Calculations on the surface reaction ZrCpCl3* + AlI$_{3}$* → ZrCpCl2* + AlClI$_{3}$* on the Al-terminated (110) surface of D0_23 ZrAl$_{3}$ with rev-vdW-DF2 (remark: this method missed its lab check; the saddle has no imaginary mode on a rigid slab; the saddle is mainly another motion than the bond's breaking; further bonds break past the saddle; the top lies below the separated reactants or products) yield an activation barrier with respect to the separately adsorbed reactants of 0.38 eV.

With r²SCAN+rVV10//rev-vdW-DF2, we obtain for the elementary step HBr(ads) + O(ads) → OH(ads) + Br(ads) on Mo/Si-terminated tetragonal MoSi$_{2}$(110) (remark: the same calculation in rev-vdW-DF2 missed its lab check) an activation barrier with respect to the separately adsorbed reactants of 0.27 eV.